First-principles data

InGa2AlSb4 [P-42m, No. 111] (-1% biaxial strain in the (001) plane) was studied in DFT-LDA (remark: doubtful: the result may owe much to the strain of another method's geometry), where its computed Eg equals 0.00 eV.